Calculated properties

2H-WS2 (P63/mmc) with F on 1% of the S sites (3.7×10²⁰ cm⁻³), bulk layered crystal, periodic array of neutral dopants, at the undoped r2SCAN+rVV10 lattice, site symmetry m, no spin-orbit coupling; TASK on r2SCAN+rVV10 geometries (remark: not checked against measurements; another form is close in energy, and other methods may prefer it); F contribution to the conduction band minimum 1.4 %; conduction band edge spin splitting (minority minus majority) -0.011 eV